First-principles data

Nb$_6$FeSb$_2$ (space group #189) / r²SCAN+rVV10 / near-Fermi-level density of states (DOS, window half-width ≈ 0.2 eV): 0.655 states/eV per atom
AgGaSTe (space group P3m1) / r²SCAN+D3(BJ) / near-Fermi-level density of states (DOS, window half-width ≈ 0.2 eV): 0.601 states/eV per atom
Co$_4$CuAl$_5$ (space group #166) / PBEsol / near-Fermi-level density of states (DOS, window half-width ≈ 0.2 eV): 0.549 states/eV per atom
Ba$_2$PdNiSb$_2$ (space group #187) / r²SCAN / near-Fermi-level density of states (DOS, window half-width ≈ 0.2 eV): 0.656 states/eV per atom / spin polarisation of the electronic states near the Fermi level: -40.45 % / G$_H$: 22.93 GPa / E$_{VRH}$: 60.39 GPa / c$_{11}$: 95.43 GPa / c$_{12}$: 59.19 GPa
WSnSeS3, sheet, on the lattice of WReSeS3 / PBEsol / near-Fermi-level density of states (DOS, window half-width ≈ 0.2 eV): 0.434 states/eV per atom
FePdNi (space group I4mm) / AM05 / near-Fermi-level density of states (DOS, window half-width ≈ 0.2 eV): 0.830 states/eV per atom / ⟨v$_F$⟩: 3.705 10⁵ m/s / spin polarisation of the electronic states near the Fermi level: -58.51 % / highest spin moment of any atom: 2.828 μ_B
LaBi (space group #123) / SCAN (remark: doubtful) / near-Fermi-level density of states (DOS, window half-width ≈ 0.2 eV): 0.391 states/eV per atom / ⟨v$_F$⟩: 3.754 10⁵ m/s
SmPd3B (space group Pm-3m) / r²SCAN / near-Fermi-level density of states (DOS, window half-width ≈ 0.2 eV): 1.977 states/eV per atom / spin polarisation of the electronic states near the Fermi level: 63.60 % / c$_{11}$: 187.1 GPa / c$_{12}$: 117.3 GPa / c$_{44}$: -13.09 GPa / highest spin moment of any atom: 5.281 μ_B